| Formula | Case | Functional | Remark | Longitudinal sound velocity v33^D [km s⁻¹] |
|---|---|---|---|---|
| Sr and Ge co-doped wurtzite GaN (4.17% and 4.17% of cation sites, respectively) | cell and ions relaxed to zero stress, single Ga44Sr2Ge2N48 SQS cell | DFT-r2SCAN | not checked against measurements | 7.81 |
| wurtzite ZnO with 8.33% Cd on the cation sublattice | (0001) film, εxx = εyy = +1%, single SQS cell (Zn44Cd4O48) | DFT-r2SCAN | not checked against measurements | 6.04 |
| Si-doped wurtzite Zn0.67Mg0.33O with Si on 4.17% of cation sites and charge-compensating vacancies on 4.17% of cation sites | cell and ions relaxed to zero stress, single Zn28Mg16Si2O48 SQS cell | DFT (LDA) | not checked against measurements | 6.49 |
| Li and Ta co-doped wurtzite GaN (16.7% and 16.7% of cation sites, respectively) | cell and ions relaxed to zero stress, single Ga32Li8Ta8N48 SQS cell | r²SCAN+rVV10 | not checked against measurements | 5.49 |
| Li and Y co-doped wurtzite ZnO (8.33% and 8.33% of cation sites, respectively) | cell and ions relaxed to zero stress, single Zn40Li4Y4O48 SQS cell | DFT (LDA) | not checked against measurements | 5.94 |
| Zn and Sn co-doped wurtzite GaN (25% and 25% of cation sites, respectively) | cell and ions relaxed to zero stress, single Ga24Zn12Sn12N48 SQS cell | DFT-r2SCAN | not checked against measurements; the gap is narrow, which makes responses unsure | 7.15 |
| wurtzite ZnS with 41.7% Mg on the cation sublattice | cell and ions relaxed to zero stress, single Zn28Mg20S48 SQS cell | r²SCAN+rVV10 | not checked against measurements | 6.21 |